Computed values

formula & space group & system & functional & remark & result & measured \\
\hline
Mg$_{2}$Si & Fm-3m, no. 225 & -1% uniaxial strain along [111] & HSE06 & - & lattice parameter a 6.316 Å; density 2.022 g/cm3; average distance from each atom to its closest neighbor 2.717 Å; smallest first-neighbour distance of silicon 2.717 Å; longest Si–neighbour distance in the first coordination sphere 2.741 Å; mean lateral strain ε$_{lat}$ 0.174 % & unstrained Mg2Si (Fm-3m): density = 1.94 g/cm³ (300 K); unstrained Mg2Si (cubic, Fm-3m): a = 6.338 Å \\
LiAlO$_{2}$ & I-42d, no. 122 & - & HSE06 & - & lattice parameter a 4.403 Å; unit-cell parameter c 8.316 Å; density 2.715 g/cm3; average distance from each atom to its closest neighbor 1.822 Å & LiAlO2 (γ, P41212): density = 2.615 g/cm³ \\
Sc$_{2}$TiMgN & P4/mmm, no. 123 & - & r2SCAN & - & lattice parameter a 4.489 Å; unit-cell parameter c 4.214 Å; density 3.443 g/cm3; average distance from each atom to its closest neighbor 2.356 Å; average distance from Mg to its 12 nearest neighbors 3.111 Å & - \\
WMoSiGe3 & Cm & -0.5% uniaxial strain along [100] & r2SCAN & - & lattice parameter a 8.693 Å; lattice parameter b 3.294 Å; unit-cell parameter c 6.593 Å; density 9.980 g/cm3; average distance from each atom to its closest neighbor 2.627 Å; smallest first-neighbour distance of germanium 2.601 Å & - \\
MgCdSnS$_{3}$ & Cm, no. 8 & - & HSE06 & - & lattice parameter a 6.721 Å; lattice parameter b 3.881 Å; unit-cell parameter c 9.604 Å; density 4.661 g/cm3; average distance from each atom to its closest neighbor 2.713 Å; average distance from S to its 6 nearest neighbors 2.757 Å & - \\
SnGe3O8 & C2/m & - & r2SCAN & - & lattice parameter a 8.946 Å; lattice parameter b 5.924 Å; unit-cell parameter c 4.512 Å; density 6.453 g/cm3; average distance from each atom to its closest neighbor 1.899 Å; β (conventional cell) 90.82 ° & - \\
Al$_{2}$Se$_{5}$ & I4/m, no. 87 & -1% biaxial strain in the (001) plane & r2SCAN & - & lattice parameter a 7.355 Å; unit-cell parameter c 6.422 Å; density 4.291 g/cm3; average distance from each atom to its closest neighbor 2.452 Å; smallest first-neighbour distance of aluminum 2.416 Å; longest Al–neighbour distance in the first coordination sphere 2.416 Å & - \\
LiBS$_{2}$ & I-42d, no. 122 & - & HSE06 & - & lattice parameter a 5.337 Å; unit-cell parameter c 8.216 Å; density 2.324 g/cm3; average distance from each atom to its closest neighbor 2.051 Å; average distance from Li to its 4 nearest neighbors 2.407 Å & - \\
Ti3S3Se2Te & R3 & - & r2SCAN+D3(BJ) & - & lattice parameter a 6.064 Å; unit-cell parameter c 18.22 Å; density 4.509 g/cm3; average distance from each atom to its closest neighbor 2.474 Å; smallest first-neighbour distance of titanium 2.395 Å; longest Ti–neighbour distance in the first coordination sphere 2.769 Å & - \\
K2NbRuO6 & Fm-3m & - & r2SCAN & - & lattice parameter a 7.864 Å; density 5.028 g/cm3; average distance from each atom to its closest neighbor 2.116 Å & - \\
GaBNP & P3m1, no. 156 & at 6 GPa & r2SCAN & - & lattice parameter a 3.153 Å; unit-cell parameter c 5.308 Å; density 4.561 g/cm3; average distance from each atom to its closest neighbor 1.764 Å; smallest first-neighbour distance of phosphorus 1.959 Å; longest P–neighbour distance in the first coordination sphere 1.959 Å & - \\
Zr$_{3}$PdZn$_{2}$ & P4mm, no. 99 & - & r2SCAN & - & lattice parameter a 3.364 Å; unit-cell parameter c 9.872 Å; density 7.592 g/cm3; average distance from each atom to its closest neighbor 2.830 Å & - \\
epsilon-Ag3Sn & Pmmn & +0.75% uniaxial strain along [010] & r2SCAN & doubtful: the k-mesh, or the interpolation on it, may be too coarse & lattice parameter a 4.812 Å; lattice parameter b 6.050 Å; unit-cell parameter c 5.185 Å & Ag3Sn (Pmmn): a = 2.99, c = 4.81 Å (on the paper's own axes) \\
BiSeO & I4/mmm, no. 139 & - & HSE06 & - & lattice parameter a 3.979 Å; unit-cell parameter c 15.52 Å; density 8.217 g/cm3; average distance from each atom to its closest neighbor 2.344 Å; smallest first-neighbour distance of selenium 2.334 Å; longest Se–neighbour distance in the first coordination sphere 2.334 Å & - \\
Ga2S2Te & I41md & -0.75% biaxial strain in the (110) plane & r2SCAN & - & lattice parameter a 7.130 Å; unit-cell parameter c 10.15 Å; density 4.262 g/cm3; average distance from each atom to its closest neighbor 2.346 Å; smallest first-neighbour distance of tellurium 2.561 Å; longest Te–neighbour distance in the first coordination sphere 2.561 Å & - \\
WH & P6$_{3}$/mmc, no. 194 & -3% biaxial strain in the (0001) plane & r2SCAN & - & lattice parameter a 2.840 Å; unit-cell parameter c 4.840 Å; density 18.16 g/cm3; average distance from each atom to its closest neighbor 2.038 Å; smallest first-neighbour distance of tungsten 2.038 Å; longest W–neighbour distance in the first coordination sphere 2.038 Å & - \\
Ga5PAs4 & I-4m2 & - & r2SCAN & - & lattice parameter a 3.979 Å; unit-cell parameter c 28.07 Å; density 5.075 g/cm3; average distance from each atom to its closest neighbor 2.429 Å & - \\
In$_{7}$PAs$_{6}$ & R3m, no. 160 & -1% uniaxial strain along [11-20] & r2SCAN & - & lattice parameter a 4.300 Å; unit-cell parameter c 73.84 Å; density 5.447 g/cm3; average distance from each atom to its closest neighbor 2.619 Å; smallest first-neighbour distance of indium 2.563 Å; longest In–neighbour distance in the first coordination sphere 2.645 Å & - \\
V2TaSn & Cmcm & -2.25% biaxial strain in the (001) plane & r2SCAN & - & lattice parameter a 5.967 Å; lattice parameter b 9.154 Å; unit-cell parameter c 4.617 Å; density 10.58 g/cm3; average distance from each atom to its closest neighbor 2.629 Å; smallest first-neighbour distance of tantalum 2.605 Å & - \\
Mg$_{3}$Mn$_{2}$HgS$_{6}$ & P3m1, no. 156 & - & HSE06 & not the ground state & lattice parameter a 4.061 Å; unit-cell parameter c 19.53 Å; density 3.428 g/cm3; average distance from each atom to its closest neighbor 2.460 Å & - \\
In5AlP4Sb2 & P3m1 & - & r2SCAN & - & lattice parameter a 4.270 Å; unit-cell parameter c 21.08 Å; density 4.831 g/cm3; average distance from each atom to its closest neighbor 2.571 Å & - \\
ZrGe$_{2}$O$_{6}$ & P-31m, no. 162 & - & r2SCAN & - & lattice parameter a 4.871 Å; unit-cell parameter c 4.579 Å; density 5.868 g/cm3; average distance from each atom to its closest neighbor 1.915 Å; smallest first-neighbour distance of zirconium 2.127 Å; longest Zr–neighbour distance in the first coordination sphere 2.127 Å & - \\
wurtzite ZnS & - & - & r2SCAN & - & lattice parameter a 3.804 Å; unit-cell parameter c 6.246 Å; density 4.134 g/cm3; average distance from each atom to its closest neighbor 2.333 Å; smallest first-neighbour distance of sulfur 2.333 Å; longest S–neighbour distance in the first coordination sphere 2.335 Å & a = 3.811, c = 6.234 Å (wurtzite, artificial material, X-ray diffraction), density = 4.09 g/cm³ (wurtzite 2H, X-ray density) \\
ordered Ge$_{0.625}$Sn$_{0.375}$ & R3m, no. 160 & - & r2SCAN & - & lattice parameter a 4.260 Å; unit-cell parameter c 41.77 Å; density 5.457 g/cm3; average distance from each atom to its closest neighbor 2.569 Å & - \\